Calculated properties

When trigonal Ti3Hf3TeS5Se6 (space group P31m, trigonal) (near pair) is calculated with mBEEF (remark: doubtful: it includes the strain energy of another functional's geometry), the binding energy Eb of the defect pair (negative for attraction) is 0.004 eV.

We ran AM05 on monoclinic Mg8O2AsS5 (space group Cc, monoclinic) (intermediate pair) (remark: doubtful: it includes the strain energy of another functional's geometry) and found that its binding energy Eb of the defect pair (negative for attraction) is -0.126 eV.

When monoclinic SnAl6In2Sb7 (space group C2, monoclinic) (near pair) is calculated with PET-OMAD-S (machine-learned potential), the binding energy Eb of the defect pair (negative for attraction) is 0.087 eV.

We ran PBE0 on triclinic Ga11Al2Ag13O26 (space group P-1, triclinic) (near pair) (remark: doubtful: it includes the strain energy of another functional's geometry) and found that its binding energy Eb of the defect pair (negative for attraction) is -0.014 eV.

We ran CHGNet 0.3.0 (machine-learned potential) on Al5B20C2N23 (space group P1) (close pair) and found that its binding energy Eb of the defect pair (negative for attraction) is -0.598 eV.

We ran LDA on monoclinic MoTa7Si4 (space group C2, monoclinic) (intermediate pair) (remark: doubtful: it includes the strain energy of another functional's geometry) and found that its binding energy Eb of the defect pair (negative for attraction) is -0.049 eV.

We ran HSE06 on monoclinic Hg5InCa10 (space group Cm, monoclinic) (intermediate pair) (remark: doubtful: it includes the strain energy of another functional's geometry) and found that its binding energy Eb of the defect pair (negative for attraction) is -0.002 eV.

We ran vdW-DF-cx on triclinic In3Si3PTe8 (space group P1, triclinic) (intermediate pair) (remark: doubtful: it includes the strain energy of another functional's geometry) and found that its binding energy Eb of the defect pair (negative for attraction) is 0.116 eV.

We ran HSE06 on MnAl10Au2 (space group C2/m) (far pair) (remark: doubtful: it includes the strain energy of another functional's geometry) and found that its binding energy Eb of the defect pair (negative for attraction) is -1.155 eV.

When triclinic Al28In7As12S2Sb21 (space group P1, triclinic) (well-separated dopants) is calculated with HSE06 (remark: doubtful: it includes the strain energy of another functional's geometry), the binding energy Eb of the defect pair (negative for attraction) is 0.018 eV.

We ran r²SCAN on triclinic Al11NaN12 (space group P1, triclinic) (intermediate pair) (remark: doubtful: the cell, or its vacuum, may be too small for this result) and found that its binding energy Eb of the defect pair (negative for attraction) is -0.327 eV.

We ran r²SCAN on Cd9Al2Zn13O24 (space group P31m) (middle pair) (remark: doubtful: the reference from which the result counts may be unsound) and found that its binding energy Eb of the defect pair (negative for attraction) is 1.100 eV.

When trigonal Nb10Ta5ScC8 (space group P3m1, trigonal) (intermediate pair) is calculated with CHGNet 0.3.0 (machine-learned potential), the binding energy Eb of the defect pair (negative for attraction) is 0.022 eV.

We ran r²SCAN on triclinic Ga10Zn2In3P15 (space group P1, triclinic) (near pair) (remark: doubtful) and found that its binding energy Eb of the defect pair (negative for attraction) is 0.058 eV.

We ran r2SCAN+SOC on Nb6PtB7 (space group C2/c) (far pair) (remark: doubtful: it includes the strain energy of another functional's geometry) and found that its binding energy Eb of the defect pair (negative for attraction) is 0.014 eV.

We ran r2SCAN+SOC on orthorhombic Al6Zr5Hf (space group Ima2, orthorhombic) (well-separated dopants) (remark: doubtful: it includes the strain energy of another functional's geometry) and found that its binding energy Eb of the defect pair (negative for attraction) is 0.002 eV.

We ran GGA-PBEsol on Mg7AuC12 (space group Cm) (far pair) and found that its binding energy Eb of the defect pair (negative for attraction) is -0.947 eV.

We ran r2SCAN+rVV10+SOC on triclinic Pb5HfO8 (space group P1, triclinic) (intermediate pair) (remark: doubtful: it includes the strain energy of another functional's geometry) and found that its binding energy Eb of the defect pair (negative for attraction) is 2.587 eV.

When hexagonal Mo9W10Hf2C21 (space group P-62m, hexagonal) (well-separated dopants) is calculated with HSE06 (remark: doubtful: it includes the strain energy of another functional's geometry), the binding energy Eb of the defect pair (negative for attraction) is -0.016 eV.

We ran GGA-PBEsol on triclinic Sn2Zn2Cu4SeS7 (space group P1, triclinic) (near pair) (remark: doubtful: the reference from which the result counts may be unsound) and found that its binding energy Eb of the defect pair (negative for attraction) is -0.025 eV.

When triclinic SnIn5Se6 (space group P-1, triclinic) (near pair) is calculated with GGA-PBEsol (remark: doubtful), the binding energy Eb of the defect pair (negative for attraction) is -0.069 eV.

We ran LDA on monoclinic Al4Pt11Sn (space group Pm, monoclinic) (near pair) (remark: doubtful: it includes the strain energy of another functional's geometry) and found that its binding energy Eb of the defect pair (negative for attraction) is 0.775 eV.

We ran vdW-DF-C09 on triclinic Ag4Na2SrK5As4 (space group P1, triclinic) (near pair) (remark: doubtful: it includes the strain energy of another functional's geometry) and found that its binding energy Eb of the defect pair (negative for attraction) is -0.059 eV.

We ran HSE06 on hexagonal ordered Mg4.5Cd0.5Au3 (space group P-6, hexagonal) (near pair) (remark: doubtful: it includes the strain energy of another functional's geometry) and found that its binding energy Eb of the defect pair (negative for attraction) is 0.081 eV.

We ran GGA-PBEsol on Ca7Mg2SN5 (space group P1) (far pair) (remark: doubtful: the cells may differ in a second way, such as a distortion that only some of them made, so their differences needn't come from the stated change) and found that its binding energy Eb of the defect pair (negative for attraction) is 0.079 eV.

We ran PET-OMat-S (machine-learned potential) on hexagonal Ga6Pd5NiHf6 (space group P-6, hexagonal) (intermediate pair) and found that its binding energy Eb of the defect pair (negative for attraction) is -0.027 eV.

We ran PET-MAD-S 1.6 (machine-learned potential) on trigonal In6Ga12As3Bi2Sb13 (space group P3, trigonal) (well-separated dopants) and found that its binding energy Eb of the defect pair (negative for attraction) is -0.034 eV.

When CaLa13Zr2 (space group Amm2) (middle pair) is calculated with HSE06 (remark: doubtful: it includes the strain energy of another functional's geometry), the binding energy Eb of the defect pair (negative for attraction) is -0.118 eV.

When monoclinic Rh6Ti9Ta (space group Cm, monoclinic) (well-separated dopants) is calculated with r2SCAN+SOC (remark: doubtful: it includes the strain energy of another functional's geometry), the binding energy Eb of the defect pair (negative for attraction) is -0.659 eV.

When monoclinic Ga13Si2Al5B5As25 (space group Cm, monoclinic) (intermediate pair) is calculated with r²SCAN (remark: doubtful: it includes the strain energy of another functional's geometry), the binding energy Eb of the defect pair (negative for attraction) is 0.301 eV.

When monoclinic SnGa5P2As2Sb2 (space group Cm, monoclinic) (well-separated dopants) is calculated with LDA (remark: doubtful: it includes the strain energy of another functional's geometry), the binding energy Eb of the defect pair (negative for attraction) is -0.093 eV.

When triclinic Sc7Y7Te2Se12 (space group P1, triclinic) (near pair) is calculated with TM (remark: doubtful: it includes the strain energy of another functional's geometry), the binding energy Eb of the defect pair (negative for attraction) is -0.041 eV.